r²SCAN+rVV10//rev-vdW-DF2 run on HCOO adsorbed on Ru(10-15) already carrying 8.9 CO adsorbates per square nanometre, 1.35 nm² cell (remark: the same calculation in rev-vdW-DF2 missed its lab check on clean surfaces; the search may have missed a lower arrangement of the layer) finished: formation energy w.r.t. H2O(g) + CH4(g) + H2(g) = 0.96 eV, ΔE_ads relative to the clean surface (positive = weaker adsorption) = 0.87 eV
PBEsol ΔSCF on r²SCAN+rVV10 geometries run on fluorinated monoclinic HfO2(001), with 7.6 bridging F per nm², surface Hf atom (bonded to 4 O and 2 F, and to F of the adsorbate; 1.0 Å below the adsorbate-free surface's top heavy atom) beside intact adsorbed SiF4, coverage 0.95 per nm² (remark: its lab check passed, but had no case like this; one of several forms of this termination; the surface is metastable, as it has a lower form; at best metastable, as a reacted form is lower; less sure for a transition metal in a compound) finished: Hf 4f7/2 binding energy shift relative to the substrate peak = 0.83 eV
r²SCAN with HSE06 band edges run on ferroelectric lithium niobate, substitutional rhodium on the niobium site (remark: less sure for a partly filled d or f shell; the host's gap is unsure) finished: ε(2−/−) − Ev = 2.56 eV, Ec − ε(2−/−) = 2.47 eV
harmonic transition-state theory on optB88-vdW//rev-vdW-DF2 run on reaction Ir(acac)(CO)* → Ir(acac)* + CO* on Si-terminated IrSi(011) (axes b < a < c), acac: acetylacetonate (remark: the same calculation in rev-vdW-DF2 missed its lab check on barriers) finished: log10 of the forward rate constant in s⁻¹ at 200 °C = -3.0, log10 of the forward rate constant in s⁻¹ at 300 °C = -0.3, log10 of the forward rate constant in s⁻¹ at 400 °C = 1.6
r²SCAN+rVV10 run on isolated Mn adatom at the A-type step (square microfacet) of Ni(111) (remark: this method missed its lab check on barriers) finished: upper-terrace diffusion barrier (hopping) = 0.042 eV, migration barrier along the step bottom, by hopping = 0.234 eV, interlayer hopping barrier Ea, upper step edge → lower terrace = 0.453 eV, EES (hopping), descent saddle relative to terrace saddle = 0.612 eV, step-edge exchange barrier for downward transport, referenced to the adatom at the upper edge = 0.510 eV, Ehrlich–Schwöbel barrier via atomic exchange (saddle-point energy at the step minus that on the terrace) = 0.669 eV
ωB97M-V/SMD//B3LYP-D4 run on second activated complex formed as H3PO4 splits the silicon–oxygen bond of Si(OH)F2-OSiH3 (a cluster mimicking SiO2) in aqueous solution, 1 further explicit water, etchant at 1 mol/L, associative path; at this point: H transfer finished: Wiberg bond index (WBI) for the Si-O bond to the departing group = 0.46, intrinsic atomic orbital (IAO) charge on the Si center = 1.99 e, IAO charge on the leaving O = -0.91 e
DFT-r2SCAN run on amorphous indium-zinc oxide (1:5 In:Zn), Zn atom (bonded to 4 O; 3.32 Å from the defect) at an O vacancy holding one H (charge -1; as H on metal; the missing O was bonded to 2 In and 2 Zn; nearest metals Zn at 1.8 Å, Zn at 2.0 Å, In at 2.3 Å, In at 2.7 Å and Zn at 3.4 Å) (remark: not checked against measurements; a learned potential made the glass; it may ionize in a larger cell; metals trap two of the electrons, and in HSE06 such forms are almost never as stable as charge +1; without the cell's charged background, about 0.2 eV higher per unit of positive charge; with the core hole its sign may differ) finished: Zn 1s binding energy shift in the initial-state approximation, relative to the Zn mean in the pristine film = 0.52 eV, Zn 1s BE shift (initial state only, same atom, defective minus pristine) = 0.04 eV
DFT-HSE06 run on 4H-silicon carbide, substitutional magnesium on the silicon site adjacent to substitutional titanium on the silicon site, in its lowest form at each charge (remark: the spin is unsure; not checked against measurements) finished: ε(−/0) − Ev = 0.65 eV, pressure coefficient of the (0/-1) transition level relative to the valence band maximum = 1 meV/GPa, pressure coefficient of the (0/-1) transition level relative to the conduction band, as depth below the CBM = 2 meV/GPa
r²SCAN+rVV10 run on hydroxylated α-cristobalite SiO2(101) (single silanols, 4.9 OH/nm²), reaction O-B(NMe2)2* + H2O → O-B(NMe2)(OH)* + HNMe2 (co-reactant's ligand exchange; following O-H* + B(NMe2)3 → O-B(NMe2)2* + HNMe2; the grafted B is bonded to one O of the surface), 1.63 nm² cell (remark: this method missed its lab check on barriers; a lower path may exist) finished: reaction barrier with respect to the adsorbed initial state = 0.85 eV, energy of the transition state with respect to the infinitely separated reactants = 0.08 eV, Ea,rev (from adsorbed products) = 1.02 eV
binary-encounter-Bethe (BEB) theory on G0W0 levels//ωB97X-D3(BJ) run on gaseous SiH(vinyl), name: hydrido(vinyl)silicon (remark: not checked against measurements) finished: Maxwellian EII rate coefficient at kT_e = 2 eV = 5.1e-16 m³/s, Maxwellian EII rate coefficient at kT_e = 3 eV = 3.3e-15 m³/s, Maxwellian EII rate coefficient at kT_e = 5 eV = 1.8e-14 m³/s, Maxwellian EII rate coefficient at kT_e = 10 eV = 8e-14 m³/s
r²SCAN+rVV10//rev-vdW-DF2 run on the reaction Ir(cod)(Cp)* → Ir(cyclo[CCH2CH2CHCHCH2CH2CH])(Cp)* + H* on Ir(211) precovered with 7.7 O per nm², 1.82 nm² cell, cod: 1,5-cyclooctadiene (remark: the same calculation in rev-vdW-DF2 missed its lab check on clean surfaces' barriers; the barrier may be too high, as the path starts above the reactants' lowest state; the barrier may be too low, as DFT didn't follow the whole path; any barrier to entering the layer is left out; DFT didn't follow the whole path) finished: transition-state energy relative to the gas-phase reactant = -1.02 eV
HISS run on As_Ga defect near the Al2O3/In0.5Ga0.5As(001) interface with cation termination, 0.6 Å into the In0.5Ga0.5As from interface 1, the upper cation-terminated (001) face of In0.5Ga0.5As against Al2O3 (remark: one site in one model; shallow levels aren't counted) finished: energetically favoured charge state with EF at the top of the In0.5Ga0.5As valence band = 2 e, thermodynamically stable charge state at EF = E_CBM in In0.5Ga0.5As = 0.00 e
harmonic transition-state theory on RPBE//rev-vdW-DF2 run on the reaction Rh(MeCp)(chd)* + H* → Rh(chd)* + MeCpH* on Rh(100), MeCpH: 1-methylcyclopentadiene, chd: 1,3-cyclohexadiene (remark: an adsorbed state has a lower form, perhaps behind a barrier; the path may rise further; only an estimate, as no saddle converged) finished: log10 of the forward rate constant in s⁻¹ at 200 °C, per site at unit coverages = 10.0, log10 of the forward rate constant in s⁻¹ at 300 °C, per site at unit coverages = 10.5, log10 of the forward rate constant in s⁻¹ at 400 °C, per site at unit coverages = 10.8
DD-r²SCAN run on sapphire (alumina), tungsten in an interstitial position, net spin 0 μB at charge +6 and 1 μB at charge +5, in a metastable form at charge +5 (remark: the same atoms are lower as another defect; one charge is never the lowest (negative U); an unsure charge correction; such values missed their lab check) finished: relaxation energy in charge state +6, from the equilibrium geometry of charge state +5 = 1.24 eV, Huang–Rhys S of the final charge state +6 after a vertical transition at the geometry of charge state +5 = 15, effective phonon energy at charge +6, +6/+5 configuration coordinate = 76 meV, relaxation energy in charge state +5, from the equilibrium geometry of charge state +6 = 1.26 eV, Huang–Rhys S of the final charge state +5 after a vertical transition at the geometry of charge state +6 = 15, effective phonon energy at charge +5, +6/+5 configuration coordinate = 76 meV
PBEsol on r²SCAN+rVV10 geometries run on Ruddlesden-Popper Sr5Ti4O13 supercell (2 f.u.) in which Ba replaces 4 of the Sr atoms, lowest arrangement found, stress-free, space group Fmm2, the ideal Ruddlesden-Popper cell's axes a ≤ b (remark: not checked against measurements) finished: avg. Sr Born effective charge (BEC, aa component) = 2.43 e, avg. Sr Born effective charge (BEC, bb component) = 2.43 e, mean Born effective charge Z*cc of Sr = 2.92 e, avg. Ba Born effective charge (BEC, aa component) = 2.82 e, avg. Ba Born effective charge (BEC, bb component) = 2.82 e, mean Born effective charge Z*cc of Ba = 2.45 e
rev-vdW-DF2//r²SCAN+rVV10 run on β-Si3N4 (0001) surface with NH2 and NH densities of 6.0 and 6.0 nm⁻², respectively, reaction N-AlMe(OiPr)* + NH3 → N-Al(NH2)(OiPr)* + CH4 (co-reactant's ligand exchange; following N-H* + AlMe2(OiPr) → N-AlMe(OiPr)* + CH4; the grafted Al is bonded to one N and two NH2 of the surface), 1.50 nm² cell (remark: r2SCAN+rVV10 missed its lab check on barriers; a lower path may exist) finished: reverse reaction barrier, largest minimum-to-saddle-point rise = 1.89 eV
RPBE//rev-vdW-DF2 run on reaction SiH3CH3* → SiH2CH3* + H* on Si-terminated MnP-type RhSi(011) (axes b < a < c) precovered with 4.4 CH2CHCH2 per nm², 1.58 nm² cell (remark: not checked against measurements) finished: reaction energy E_rxn, non-interacting separate adsorbates = 0.48 eV
HSE06 (relaxed in HSE06) run on interstitial O in amorphous InGaZnO4 of low density (5.24 g/cm³), at a site where it rests at charge 0 as a peroxide ion, with O bonded to Ga at 1.99 Å, In at 2.21 Å, and O bonded to Zn at 2.07 Å, In at 2.25 Å, Zn at 2.29 Å (remark: a learned potential made the glass; not checked against measurements, and a related check on crystals missed; one site in one model; includes a lasting rearrangement of the glass; a lower form of another sort isn't counted) finished: ε(2−/−) − Ev = 0.53 eV
DFT-r2SCAN run on Ga dangling bond with two As and one O back-bond near the Al2O3/Ga-terminated GaAs(001) interface, 0.8 Å into the GaAs from interface 1, the upper cation-terminated (001) face of GaAs against Al2O3, total charge 0, reaction: among the atoms of Ga• + HF, a step that breaks As-Ga, Al-O and F-H and forms Al-F (remark: one path at one site in one model; a more direct path may be much lower; the start is hardly a minimum; only H's modes are counted, with one too many at the saddle; not checked against measurements) finished: forward-barrier shift from zero-point motion with hydrogen = -0.020 eV, change in forward barrier height due to zero-point energy, deuterated = -0.014 eV, zero-point energy correction to the reverse barrier for hydrogen = -0.068 eV, ΔZPE of the reverse barrier with deuterium = -0.048 eV, ZPE correction to ΔE_rxn with ordinary hydrogen (protium) = 0.048 eV, difference in zero-point energy between products and reactants, with deuterium = 0.034 eV
ωB97M-V/C-PCM//B3LYP-D4 run on Si-C hydrolysis step in acidic wet etching of low-k OSG (modeled by the Si(OH)3-CH3 cluster) with aqueous H3O⁺, 4 further explicit waters, etchant at 1 mol/L, dissociative path (remark: this method missed its lab check; no saddle was found, so a constrained structure stands in for it; probably too high, as the hydronium must stay beside the bond) finished: ΔG‡(TS3) relative to separated reactants (Si–O formation + 2 H transfers, 25 °C) = 138.2 kJ mol⁻¹
PBEsol on r²SCAN geometries run on cobalt disilicide (Fm-3m), dissolved Cr, rich limits set by the pure elements or spontaneous vacancies, ignoring other compounds (remark: not checked against measurements) finished: Co-rich equilibrium activation enthalpy of interstitial diffusion, with its most stable site as the zero of energy = 3.23 eV, Si-rich equilibrium activation enthalpy of interstitial diffusion, with its most stable site as the zero of energy = 3.23 eV
RPBE ΔSCF on r²SCAN+rVV10 geometries run on pristine TiN (100) facet, Cl atom (in AlCl2; bonded to Al, and to Ti of the surface; one of 2 alike) of the adsorbed product of the step AlCl3 → AlCl2* + Cl*, coverage 0.86 per nm² (remark: not checked against measurements; the product may have lower forms) finished: Cl 2p3/2 binding energy shift relative to Cl bonded to Al in gas-phase AlCl3 (work function of the adsorbate-free surface added) = -4.29 eV
r²SCAN+rVV10 run on unsupported 6-cation-layer Hf0.5Zr0.5O2 (001) slab cleaved from the monoclinic P21/c phase, Hf and Zr in alternate planes, 2×1 cell, bare, doped with 2 N for O and 1 O vacancy per 53 Å² cell, dopants in the outermost cation layer at the face with the lower vacuum level before doping (remark: not checked against measurements) finished: average change in bond vectors upon doping, cation layer 1 counted from the side whose vacuum level is higher before doping = 0.01 angstrom, average change in bond vectors upon doping, cation layer 2 counted from the side whose vacuum level is higher before doping = 0.01 angstrom, average change in bond vectors upon doping, cation layer 3 counted from the side whose vacuum level is higher before doping = 0.02 angstrom, average change in bond vectors upon doping, cation layer 4 counted from the side whose vacuum level is higher before doping = 0.04 angstrom, average change in bond vectors upon doping, cation layer 5 counted from the side whose vacuum level is higher before doping = 0.14 angstrom, average change in bond vectors upon doping, cation layer 6 counted from the side whose vacuum level is higher before doping = 0.57 angstrom
rev-vdW-DF2 run on MoF5 on F-precovered Mo(110) (10.7 F/nm²), 1.12 nm² cell (remark: the layer rearranges into a higher form than its reference, and a lower one may exist; an adsorbed state may be short-lived; it may split as it lands; the layer has a lower arrangement that the search missed) finished: net Bader charge of the adsorbate = -1.21 e, change in surface work function after adsorption = 1.10 eV, largest harmonic frequency of the adsorbed species = 618 cm⁻¹
DFT-r2SCAN run on amorphous indium-gallium oxide (1:5 In:Ga), O atom (bonded to 2 In and 1 Ga; 3.44 Å from the defect) at interstitial H (charge +1; as a hydroxyl; nearest metals Ga at 2.5 Å, Ga at 2.6 Å, In at 2.8 Å, Ga at 2.8 Å and In at 2.9 Å) (remark: such values missed their lab check; a learned potential made the glass) finished: NQCC C_Q for ¹⁷O = 5.68 MHz, EFG asymmetry parameter η = 0.46
PBEsol on HSE06 geometries run on m-zirconia, substitutional germanium on the zirconium site adjacent to fluorine in an interstitial position, charge 0, spin 1/2, about C1 symmetry, nucleus: Zr with 8 O at 2.05 to 2.38 Å, 2.23 Å from the atom with the most spin (remark: a lower, rearranged state exists) finished: e²qQ/h (⁹¹Zr) = 26.2 MHz, integrated spin magnetization in the atom's Voronoi volume = -0.011 electrons
r²SCAN+rVV10 run on (2×1) dimer reconstruction of silicon (100) bearing one chemisorbed hydrogen atom on each dimer atom, reaction Si-H* + BMe3 → Si-BMe2* + CH4 (ligand exchange on a hydrogen-ended surface), 1.18 nm² cell (remark: its k-points omit Γ, so the gap may be too wide) finished: slab LUMO energy relative to vacuum after the reaction step (any gaseous product removed) = -3.30 eV
G0W0@ωB97X-D3(BJ)//ωB97X-D3(BJ) run on gaseous WCl2Br, name: bromodichlorotungsten (remark: not checked against measurements) finished: BE of occupied level 1 (levels counted from the highest, degeneracies grouped) = 8.5 eV, BE of occupied level 2 (levels counted from the highest, degeneracies grouped) = 9.5 eV, BE of occupied level 3 (levels counted from the highest, degeneracies grouped) = 11.5 eV, BE of occupied level 4 (levels counted from the highest, degeneracies grouped) = 12.0 eV, BE of occupied level 5 (levels counted from the highest, degeneracies grouped) = 12.4 eV, BE of occupied level 6 (levels counted from the highest, degeneracies grouped) = 12.9 eV
RPBE ΔSCF on r²SCAN+rVV10 geometries run on p(2×1)-O/W(110) (0.5 ML, threefold hollow), C atom (in C2H6N; bonded to 3 H and N; one of 2 alike) of the adsorbed product of the step Hf(NMe2)4 → Hf(NMe2)3* + NMe2*, coverage 0.88 per nm² (remark: its lab check passed, but had no case like this; the product may have lower forms) finished: C 1s core-level binding energy (CLBE, Fermi-level reference, aligned to one measured peak) = 285.26 eV
ωB97M-V//ωB97X-D3(BJ) run on the gas-phase protolysis WCl6 + PH3 → W(PH2)Cl5 + HCl (remark: this method missed its lab check on activation energies) finished: enthalpy of the singlet transition state relative to the separated reactants at 298 K = 114.4 kJ mol⁻¹
ωB97M-V/C-PCM//B3LYP-D4 run on wet-etch step in which HF, with H3O⁺ present, breaks the Si-Si bond of SiH(OH)-Si on an edge of a ten-atom silicon cluster terminated by H (cluster model of the (100) Si face), in aqueous solution, 3 further explicit waters, etchant at 1 mol/L, its parts already together, associative path (remark: this method missed its lab check) finished: ΔGRC relative to isolated reactants (T = 25 °C) = 24.7 kJ mol⁻¹, relative Gibbs energy of TS1 (Si-F bond forming and H transfer, 25 °C, separated reactants taken as zero) = 88.2 kJ mol⁻¹, G_rel of the intermediate (adduct, 25 °C, separated reactants as reference) = 87.5 kJ mol⁻¹, second transition-state free energy at 25 °C for silicon–silicon bond cleavage with 2 hydrogen transfers, referenced to infinitely separated reactants = 119.3 kJ mol⁻¹, free energy of the product complex with respect to the isolated reactants at 25 °C = -72.8 kJ mol⁻¹
r²SCAN+rVV10 run on H/Si0.5Ge0.5(100)-(2×1) with two H per dimer (one on each atom), band of the antisymmetric Si-C stretch of CH3 bonded to Si (mixed with the rock of CH3 bonded to Si; 2 modes per cell) at the reacting site after the step Si-H* + SiMe3(NMe2) → Si-SiMe3* + HNMe2, 1.2 nm² cell (remark: not checked against measurements; one random arrangement of the alloy; the product may have lower forms) finished: IR band intensity per simulation cell (electric field along the surface normal) = 0.4 km/mol